At the scalar-relativistic MP2 level, an isolated pair of neutral Mo and Os atoms (lowest electronic state found, relative to the separate atoms) (remark: not checked against measurements; lacks spin-orbit coupling, which matters here) shows an interaction energy (1.2 Å apart) of 76.94 eV, an interaction energy (1.3 Å apart) of 43.04 eV and an interaction energy (2 Å apart) of -2.556 eV.
At the transition-state theory on rev-vdW-DF2//r2SCAN+rVV10 level, the reaction [C4H9S]* + HfCl4 → Cl* + [C4H9S]HfCl3 at a full inhibitor layer of butanethiol (bound by BuSH → C4H9S* + ½ H2; 5.6 per nm²) on clean TiN(100) (supercell area 1.78 nm², p_gas = 10 Pa) (remark: not checked against measurements; from a constrained structure, not a true saddle; in the adsorbed product the ligand only bridges to the surface; other bonds change too; the reference layer relaxed to a lower form; the top may be a constrained point on the way into the layer; with estimated vibrations) shows a log10 of the net rate per site in s⁻¹, ignoring competing reactions (150 °C) of -32.5, a log10 of the net rate per site in s⁻¹, ignoring competing reactions (250 °C) of -26.4 and a log10 of the net rate per site in s⁻¹, ignoring competing reactions (350 °C) of -22.3.
At the PBEsol level, site-exchange disorder in Pd₂Si (space group P-62m) (long-range atomic order 0.50, ordered limit 1, random limit 0) (remark: the lattice partly rebuilt itself on relaxing; a cell changed shape, which a film might not allow) shows a typical distance from Si to the nearest Si of 2.86 Å, a typical distance from Si to the nearest Pd of 2.36 Å and a typical distance from Pd to the nearest Pd of 2.74 Å.
At the HSE06+D3(BJ)//r2SCAN+rVV10 level, an adsorbed Cu monomer on Si(100)-(2×1) with one Cl at each end of every surface dimer (adsorbed without reacting with the surface) (remark: the same calculation in r2SCAN+rVV10 missed its lab check; an atom lies within the surface) shows a binding energy against the free atom (positive if bound) of 1.80 eV.
According to PBEsol, polar orthorhombic (Pca21) Hf0.5Zr0.5O2 with Lu on 12.5% of the cation sites and compensating vacancies on 3.12% of the O sites (stress-free, one quasi-random Hf14Zr14Lu4O62 cell, uniform polarization reversal with the polar and spacer layers swapping roles) (remark: not checked against measurements) has a switching barrier of 39.3 meV per formula unit, an energy of the reversed state relative to the start, with the dopants left in place of 36.4 meV per formula unit and a spontaneous polarization (half the charge switched along c) of 41.8 μC/cm².
At the B2GP-PLYP-D3(BJ)//ωB97X-D3(BJ) level, the gas-phase dissociation [MgBr2]2 → MgBr2 + MgBr2 (remark: not checked against measurements) shows a bond dissociation energy at 0 K of 1.72 eV.
According to r2SCAN + Landauer transport, the Al-terminated θ-CuAl2(110) / 4 atomic planes of Mo2N (fcc metal with ordered N in half of its octahedral holes)(001) / Al-terminated θ-CuAl2(110) junction (bottom-up layer order, 5:6:5 surface meshes in the common cell, largest strain 3.2%, in-plane misorientation of close-packed rows 16° between layers 1 and 2 and 16° between layers 2 and 3) (remark: this method missed its lab check on sharp joins of pure metals; an idealized interface; may not be converged; a lower structure may exist) has a specific resistance of 3.42 fΩ m², a mean electron reflection probability of 75.3 % and a Landauer conductance per area of 0.2203 ×10¹⁵ S/m².
According to HSE06, a vanadium substitutional on Ga in InGaZnO₄ (space group P2/m) (cation-ordered supercell, global-minimum configuration found per charge state) (remark: not checked against measurements) has a relaxation volume (charge +2, Fermi level at the valence band top) of 6.1 Å³, a relaxation volume (charge +2, Fermi level at the conduction band bottom) of 13.5 Å³, a slope of the formation energy with tensile biaxial strain in the (001) plane (charge +2, Fermi level at the valence band top) of 118 meV/% and a slope of the formation energy with tensile strain under uniaxial stress along [100] (charge +2, Fermi level at the valence band top) of 16 meV/%.
According to r2SCAN+rVV10, w-GaN:Er with Er at 8.33% of cation sites (zero pressure, one Ga₄₄Er₄N₄₈ SQS) has a mean Bader charge of Ga of 1.66 e, a mean Bader charge of Er of 1.93 e and a mean Bader charge of N of -1.68 e.
At the r2SCAN+rVV10 level, the band of the O-H stretch of hydrogen-bonded OH bonded to Si (the highest in wavenumber of 3 such; one mode per cell) at the reacting site before the step O-H* + O-Hf(C5H5)(NMe2)2* → (O)2Hf(C5H5)(NMe2)* + HNMe2 (earlier: HfCp(NMe2)3 binds at O-H and loses NMe2 as HNMe2) on a-SiO₂ (4.1 OH/nm²) (1.5 nm² supercell) (remark: one small patch, and a learned potential made the glass) shows a mean length of the stretching bonds of 0.976 Å, a Cartesian force constant between the bond's two atoms (along the bond) of 42.8 eV/Å² and a hydrogen-bond length from H to O of 1.91 Å.
At the r2SCAN level, InGaZnO₄:Ti (R3m) at a doping concentration of 7.7×10²⁰ cm⁻³ (6.25% of Ga replaced) (layered Ga/Zn ordering, periodically repeated neutral impurities, r2SCAN lattice of the pure host crystal, spin-orbit coupling not included) (remark: not checked against measurements) shows a mean energy of the second-lowest Ti d level in the conduction band (above the valence band edge) of 3.78 eV, a bottom of the second-lowest Ti d level in the conduction band (above the valence band edge) of 3.69 eV, a top of the second-lowest Ti d level in the conduction band (above the valence band edge) of 3.86 eV, a filling of the second-lowest Ti d level in the conduction band of 0.0 % and a share on Ti of the second-lowest Ti d level in the conduction band of 67 %.
At the HSE06 level, O at an interstitial site in cubic BN (remark: a lower state may be missing; a charge may not be stable; this method missed its lab check) shows a lowest stable charge of -2 e.
According to r2SCAN, an O atom (bonded to 2 In and 2 Ga; 4.00 Å from the defect) at interstitial H (charge -1; as a hydroxyl; nearest metals Ga at 2.3 Å, Ga at 2.4 Å, Ga at 2.5 Å, In at 2.5 Å and In at 2.8 Å) in In-Ga-Zn oxide (amorphous, 2:3:1 metal atomic ratio) (remark: not checked against measurements; a learned potential made the glass; it may ionize in a larger cell; metals trap two of the electrons, and in HSE06 such forms are almost never as stable as charge +1; without the cell's charged background, about 0.2 eV higher per unit of positive charge; with the core hole its sign may differ) has an initial-state O 1s binding-energy shift (relative to its element's mean in the defect-free film) of 0.03 eV and an initial-state O 1s binding-energy shift (relative to the same atom without the defect) of 0.13 eV.
According to RPBE ΔSCF on r2SCAN+rVV10 geometries, a surface Al atom (bonded to 6 Ru and 2 Al, and to O of the adsorbate; 0.1 Å above the adsorbate-free surface's top heavy atom) beside intact adsorbed Ti(OMe)4 on clean RuAl(110) (θ = 1.00 nm⁻²) (remark: its lab check passed, but had no case like this) has a core-level Al 2p3/2 binding-energy shift (relative to the substrate's own line) of 0.62 eV.
At the PBE0-D3(BJ)//ωB97X-D3(BJ) level, gaseous SiF2 (name: silicon difluoride) (remark: not checked against measurements) shows a vertical electron affinity of 0.32 eV and an anion vertical detachment energy of 0.62 eV.
At the HSE06 on r2SCAN geometries level, an O atom (bonded to 2 In and 1 Ga; 1.73 Å from the defect) at an O vacancy holding two H (charge +2; as one H on metal and a hydroxyl; the missing O was bonded to 2 In and 1 Zn; nearest metals In at 2.0 Å, In at 2.1 Å, Zn at 2.3 Å, In at 3.2 Å and Zn at 3.3 Å) in In-Ga-Zn oxide (amorphous, 5:1:3 metal atomic ratio) (remark: such values missed their lab check; a learned potential made the glass) shows a quadrupole coupling C_Q of ¹⁷O of 3.18 MHz.